Computed values

Calculations on CsRb3P2Br10 in Pmm2 (1.5 GPa) with HSE06 yield a distance from rubidium to the furthest atom in its first coordination sphere of 3.834 Å and a volume strain ε_V of -10.87 %.
With r²SCAN, we obtain for Rb3KCa2Pb2 in Pm (under biaxial strain of +1% in the (100) plane) a distance from rubidium to the furthest atom in its first coordination sphere of 4.795 Å and a (100) out-of-plane strain of -0.930 %.
With HSE06, we obtain for RbScGaF7 in Amm2 (uniaxial strain ∥ [001]: -1.2%) a distance from rubidium to the furthest atom in its first coordination sphere of 3.221 Å and a mean transverse normal strain of 0.255 %.
Calculations on Rb4CuAu3O8 in Cm (at 1.5 GPa) with HSE06 yield a distance from rubidium to the furthest atom in its first coordination sphere of 3.046 Å and a volume strain ε_V of -6.286 %.
Calculations on Cs3RbSn4Bi4 in Cm (uniaxial strain ∥ [001]: -1.5%) with r²SCAN yield a distance from rubidium to the furthest atom in its first coordination sphere of 3.837 Å and a mean transverse normal strain of 0.459 %.
Calculations on Rb2Pt3S4 in Fmmm (under biaxial strain of -3% in the (001) plane) with PBEsol yield a distance from rubidium to the furthest atom in its first coordination sphere of 4.621 Å and a (001) out-of-plane strain of 3.372 %.
Calculations on Cs2KRbMg2Cd2Sb4 in Fmm2 (uniaxial strain ∥ [100]: +1.2%) with HSE06 yield a distance from rubidium to the furthest atom in its first coordination sphere of 4.400 Å and a mean transverse normal strain of -0.312 %.
With r²SCAN, we obtain for Rb2WClI2Br3 in Fmm2 (uniaxial strain ∥ [100]: +0.5%) a distance from rubidium to the furthest atom in its first coordination sphere of 3.899 Å.
With HSE06, we obtain for Cs3KRb2O6 in Imm2 (under biaxial strain of +2.4% in the (001) plane) a distance from rubidium to the furthest atom in its first coordination sphere of 3.171 Å and a (001) out-of-plane strain of -1.203 %.
Calculations on Rb4SiO4 in P-1 (-2% uniaxial strain along [100]) with r²SCAN yield a distance from rubidium to the furthest atom in its first coordination sphere of 3.055 Å and a mean transverse normal strain of 0.584 %.
Calculations on KRbSe2O8F2 in P1 (under biaxial strain of -2% in the (010) plane) with r²SCAN yield a distance from rubidium to the furthest atom in its first coordination sphere of 3.121 Å and a (010) out-of-plane strain of 1.879 %.
With r²SCAN, we obtain for RbKMoCl4Br2 in C2 (uniaxial strain ∥ [001]: -1.2%) a distance from rubidium to the furthest atom in its first coordination sphere of 3.815 Å and a mean transverse normal strain of 0.399 %.